Simulation summary

Crystal & Space group & Method & Remark & Formation energy per atom [eV per atom] \\
\hline
orthorhombic In$_{4}$N$_{2}$PAs & Pmm2 & DFT-PBEsol & - & 0.08 \\
tetragonal ZnCoB & P4/nmm & DFT-PBEsol & - & -0.11 \\
MgPd2Ag & Fm-3m & PET-OMat-S (machine-learned potential) & - & -0.45 \\
tetragonal WTi$_{4}$C$_{5}$ & I4/m & PET-OMAD-S (machine-learned potential) & - & -0.82 \\
tetragonal W$_{5}$Nb$_{3}$ & P-4m2 & r2SCAN+SOC & - & 0.18 \\
monoclinic BaSrGe$_{4}$Sb$_{4}$ & P2/m & hybrid DFT (HSE06) & doubtful: it includes the strain energy of another functional's geometry & -0.31 \\
rhombohedral SrBa$_{2}$Zn$_{2}$Ga$_{2}$ & R-3m & optB88-vdW & doubtful: it includes the strain energy of another functional's geometry & -0.36 \\
tetragonal Ca$_{3}$Pd$_{2}$Au & P4/mmm & rMS-RPBEl & doubtful: it includes the strain energy of another functional's geometry & -0.60 \\
tetragonal Lu$_{3}$RhNi$_{2}$ & P4/mmm & DFT (r2SCAN) & - & -0.62 \\
tetragonal BaCa$_{2}$Zn & P4/mmm & DFT (LDA) & - & -0.04 \\
trigonal TiCuB & P-3m1 & MACE-MPA-0 (machine-learned potential) & - & -0.46 \\
ZrCoNiSi2 & I-4m2 & SCAN & doubtful: it includes the strain energy of another functional's geometry & -0.84 \\